First-principles data

A Ga atom (bonded to 3 O and 1 H; to 4 O without the defect; 1.90 Å from the defect) at an O vacancy holding two H (charge +2; as one H on metal and a hydroxyl; the missing O was bonded to 2 Ga and 1 Zn; nearest metals Ga at 1.7 Å, Ga at 1.9 Å, In at 4.0 Å, Ga at 4.0 Å and Zn at 4.2 Å) in amorphous InGaZnO4 of low density (5.24 g/cm³) was studied in r²SCAN (remark: such values missed their lab check; a learned potential made the glass), where its quadrupole interaction constant C_Q of the ⁷¹Ga nucleus equals 39.1 MHz and its electric-field-gradient (EFG) asymmetry η equals 0.15.

Within r²SCAN+rVV10, the reaction HfCp(NMe2)3 → C11H22HfN3* + H* (by C-H scission; HfCp(NMe2)3 = (cyclopentadienyl)tris(dimethylamido)hafnium) at a full inhibitor layer of 3-hexyne (bound by hexyne → C6H9* + ½ H2; 3.2 per nm²) on bare Ru(0001) slab (1.57 nm² supercell) (remark: not checked against measurements) is found to have an ETS relative to the separated reactants of 1.01 eV, an activation barrier from the adsorbed state of 1.87 eV and a ΔETS, inhibited minus uninhibited surface, each at its best site of 4.07 eV.

Within DD-PBE0 on HSE06 geometries, the N–Ge complex (N_{O}–Ge_{Si}) in quartz (SiO2) in P3221 (charge +1, spin 1, about C1 symmetry, nucleus: Ge with 3 O at 1.70 to 1.71 Å and 1 N at 1.90 Å, part of the defect, 1.9 Å from the atom with the most spin) (remark: the isotropic part lacks core polarization) is found to have an a_iso(⁷³Ge) of 10.4 MHz and a ⁷³Ge axial hyperfine parameter b (defined by A∥ = a + 2b) of 0.47 MHz.

Within ωB97X-D3(BJ), gaseous TaCl (name: tantalum monochloride) (remark: a ground state's spin is unsure) is found to have a Ta–Cl distance of 2.254 Å.

Within r²SCAN+rVV10, the reaction SbH3(g) → SbH2* + H* (dissociative adsorption) at the two atoms of one dimer (bare Si and bare Si) on 2×1-reconstructed Si(001) with all other surface sites terminated by Cl (2.36 nm² supercell) is found to have a ΔZPE‡ relative to the adsorbed pre-reaction complex of -0.07 eV, a ZPE correction to the TS energy (relative to separated reactants) of 0.00 eV, a zero-point energy correction to the adsorption energy before reaction of 0.07 eV and a zero-point correction to the reaction energy (from the separated reactants to the product) of 0.09 eV.

The reaction O-H* + ZrCp(NMe2)3 → O-Zr(C5H5)(NMe2)2* + HNMe2 (first ligand exchange) on amorphous HfO2 surface bearing 6.7 OH groups per nm² (1.19 nm² surface cell) was studied in rev-vdW-DF2//r²SCAN+rVV10 (remark: r2SCAN+rVV10 missed its lab check on barriers; a barrierless path may exist; one patch of a glass that a learned potential made; other bonds change too), where its reverse barrier from the adsorbed products equals 0.58 eV and its effective energy barrier including the desorption step (largest climb from any state to any later state) equals 0.48 eV.